Formula	Case	Theory	Remark	Result
amorphous In-Zn oxide (In:Zn = 1:1)	O atom (bonded to 2 In and 1 Zn; to 2 In and 2 Zn without the defect; 3.03 Å from the defect) at an O vacancy holding one H (charge +1; as H on metal; the missing O was bonded to 1 In and 3 Zn; nearest metals Zn at 1.9 Å, Zn at 2.0 Å, Zn at 2.2 Å, In at 2.4 Å and Zn at 3.0 Å)	HSE06 on r²SCAN geometries	such values missed their lab check; a learned potential made the glass	¹⁷O quadrupolar coupling constant C_Q 4.05 MHz
amorphous InGaZnO_x (In/Ga/Zn molar ratio 4/2/3)	O atom (bonded to 2 In and 2 Zn; 3.28 Å from the defect) at an O vacancy (charge +2; the missing O was bonded to 1 Ga and 2 Zn; nearest metals Zn at 2.0 Å, Ga at 2.1 Å, Zn at 2.3 Å, In at 3.5 Å and Ga at 3.6 Å)	LAK on r²SCAN geometries	such values missed their lab check; a learned potential made the glass	¹⁷O quadrupolar coupling constant C_Q -1.76 MHz
amorphous In$_{2}$O$_{3}$	O atom (bonded to 4 In; 3.74 Å from the defect) at interstitial H (charge -1; as a hydroxyl; nearest metals In at 2.6 Å, In at 2.7 Å, In at 3.0 Å, In at 3.1 Å and In at 3.2 Å)	r²SCAN	such values missed their lab check; a learned potential made the glass; it may ionize in a larger cell; metals trap two of the electrons, and in HSE06 such forms are almost never as stable as charge +1; includes a lasting rearrangement of the glass	¹⁷O quadrupolar coupling constant C_Q -2.38 MHz; η (EFG) 0.58
amorphous In-Ga-Zn oxide (In:Ga:Zn = 3:1:2)	O atom (bonded to 2 In and 1 Ga; 3.07 Å from the defect) at interstitial H (charge -1; as a hydroxyl; nearest metals In at 2.6 Å, In at 2.7 Å, In at 3.0 Å, In at 3.0 Å and In at 3.1 Å)	r²SCAN	such values missed their lab check; a learned potential made the glass; the structure isn't a minimum in HSE06; it may ionize in a larger cell; metals trap two of the electrons, and in HSE06 such forms are almost never as stable as charge +1; includes a lasting rearrangement of the glass	¹⁷O quadrupolar coupling constant C_Q 5.93 MHz; η (EFG) 0.17